First-principles data

Compound; Space group; System; Functional; Calculated smallest direct gap [eV]
ordered Cd0.5Zn0.5S; R3m; (0001) in-plane biaxial strain of -1%; HSE06@PBE; 2.232